First-principles data

We ran a learned potential on amorphous Al60Mg19Si15Ti6 oxide and found that its density (d) is 2.845 g/cm^3, its atomic density (N) is 82.62 atoms/nm³ and its average cation coordination number is 4.464. When a-La2O3-SiO2-Al2O3 (36.5 mol% La2O3 and 9.5 mol% Al2O3, balance SiO2) is calculated with a learned potential, the density (d) is 4.621 g/cm^3, the atomic density (N) is 67.72 atoms/nm³ and the average cation coordination number is 5.674.